crystal	system	method	remark	stable charge with the Fermi level at the VBM of GaN [e]	stable charge with the Fermi level at the CBM of GaN [e]
•N=Si2 center near the Si3N4 interface with polar GaN surfaces	2.7 Å from the Ga-face GaN (0001) interface (interface 1) into the amorphous Si3N4	r2SCAN meta-GGA	one site in one model; shallow levels aren't counted; the carrier is trapped on other atoms nearby	0.00	-1
N at the O site near the SiO2-on-GaN polar-face interfaces	depth 2.0 Å in a-SiO2 from interface 2 (N-face GaN (000-1) against SiO2), site coordinated by 1 Ga and 1 Si	HISS	one site in one model; shallow levels aren't counted	2	-1
interstitial H in the near-interface region of the Al2SiO5/GaN(0001) system	2.5 Å into the amorphous Al2SiO5 from interface 1, the Ga face, (0001), of GaN against Al2SiO5, bonded to 1 O at charge +1, bonded to 1 Al + 1 Si at charge -1	TASK	one site in one model; shallow levels aren't counted; includes a wider rearrangement of the stack	1	-1
an O vacancy with added N near the interface of Al2O3 on GaN(0001)	0.8 Å into the amorphous Al2O3 from interface 1, the Ga face, (0001), of GaN against Al2O3	HISS	one site in one model; shallow levels aren't counted	1	-1
interstitial O in the near-interface region of the HfO2/GaN(0001) system	0.3 Å into the GaN from interface 1, the Ga face, (0001), of GaN against HfO2, bonded to 1 Ga + 1 N at charge 0, bonded to 1 Ga + 2 Hf at charge -2	r2SCAN meta-GGA	one site in one model; shallow levels aren't counted; the defect moves or rebonds away from this site; its depth differs with its charge	0.00	-2